## Cu1 Hf1 Nb2 (C2/m, monoclinic)
DFT-r2SCAN results
density: 10.23 g cm⁻³
energy relative to the most stable decomposition products: 31 meV atom⁻¹
E_coh: 5.84 eV atom⁻¹
D(E_F): 1.01 per eV per atom

## Mg1 Mn1 O6 Te1 (P4₂nm, tetragonal), temperature: 300
Boltzmann equation in r²SCAN results
average phonon broadening relative to mode frequency at 300 K from the BTE with the r2SCAN functional: 0.76 %
off-diagonal share of the lattice thermal conductivity at 300 K from r2SCAN Boltzmann transport: 1.30 %

## Al2TeO6 (P42/mnm), gap: G0W0
MPB, on r²SCAN with the gap of G₀W₀@r²SCAN results
min. wavelength for anomalous dispersion (negative β_2) in a waveguide: 501 nm

## Al1 Cs1 F6 Mg1 (Imma, orthorhombic), temperature: 300
Boltzmann equation in r²SCAN results
average κ_L (r2SCAN, 300 K): 2.3 W m⁻¹ K⁻¹
lowest principal lattice thermal conductivity at 300 K from the phonon Boltzmann equation with r2SCAN force constants: 1.92 W m⁻¹ K⁻¹
lattice thermal conductivity anisotropy ratio κ_max/κ_min at 300 K (BTE, r2SCAN): 1.49
average phonon broadening relative to mode frequency at 300 K from the BTE with the r2SCAN functional: 2.60 %
off-diagonal share of the lattice thermal conductivity at 300 K from r2SCAN Boltzmann transport: 21.00 %

## Cu1 Sn1 Ti1 (P6₃mc, hexagonal)
r²SCAN+rVV10 results
formation energy: -0.2 eV atom⁻¹

## magnesium antimonide (Mg₃Sb₂) (Cmmm, orthorhombic), temperature: 300
Boltzmann equation in PET-MAD, on a structure that the potential relaxed and DFT didn't results
directionally averaged lattice contribution to the thermal conductivity at 300 K (MLFF + BTE): 3.88 W m⁻¹ K⁻¹
BTE-calculated κ_latt in the direction of easiest heat flow at 300 K (ML interatomic potential): 5.54 W m⁻¹ K⁻¹
lattice thermal conductivity along the least conductive direction at 300 K (BTE, machine-learned potential): 3.02 W m⁻¹ K⁻¹
MLIP-based Boltzmann-transport lattice thermal conductivity anisotropy (highest/lowest direction) at 300 K: 1.83
average isotopically pure lattice thermal conductivity at 300 K (BTE, machine-learning potential): 3.91 W m⁻¹ K⁻¹
mean ratio of phonon linewidth to phonon frequency at 300 K from the Boltzmann equation with MLIP force constants: 2.01 %
observed: Mg3Sb2 (P-3m1): thermal conductivity 1.4 W/(m K) (300 K, lattice part, undoped p-type, approximate)

## Mg6GeSe2S6 (Fm-3m)
DFT-HSE06 results
cell volume per atom: 19 Å3/atom

## Ni1 Os1 Ta1 (Pnma, orthorhombic), (012) slab, spin polarisation off
DFT-r2SCAN results
E_surf: 2.9 J/m²

## Ca2 Cu1 O6 W1 (P1̄, triclinic)
r²SCANh results
magnetic moment per atom: 0.0 μB per atom

## Heusler Ru₂HfSn (Fm3̄m, cubic)
DFT-HSE06 results
calculated band gap: 0.4 eV

## CaYAlO4 (I4mm)
DFT-r2SCAN results
remark: without LO-TO splitting
maximum zone-center phonon frequency (no LO-TO splitting): 810 cm⁻¹

## Mn1 Re1 V2 (P4/mmm, tetragonal)
DFT-r2SCAN results
density: 10.52 g cm⁻³
energy relative to the most stable decomposition products: 19 meV atom⁻¹
E_coh: 5.34 eV atom⁻¹
D(E_F): 0.50 per eV per atom